Calculated properties

Within r2SCAN+rVV10, ZrBr3 (P6_3/mcm) is found to have a distance to the next valence band of its spin of 0.00 eV.
Within r2SCAN, K3Rh3NpS8 (R-3m) is found to have a distance to the next valence band of its spin of 0.31 eV.
SrCoF4 (I4/mcm) was studied in r2SCAN+U, where its distance to the next valence band of its spin equals 0.15 eV.
Within r2SCAN+rVV10, UO2Br (Cmcm) is found to have a distance to the next valence band of its spin of 0.04 eV.
Ca2La2CuTi3O12 (P4/mmm) was studied in r2SCAN, where its distance to the next valence band of its spin equals 0.75 eV.
Within r2SCAN+rVV10, RbNaNpCl6 (P-31c) is found to have a distance to the next valence band of its spin of 0.00 eV and a distance to the valence top of the other spin of 1.21 eV.
Within r2SCAN, ReP2O7 (P21) is found to have a distance to the next valence band of its spin of 0.00 eV.
Within r2SCAN+U, La2FeGeO6 (P-1) is found to have a distance to the next valence band of its spin of 1.09 eV.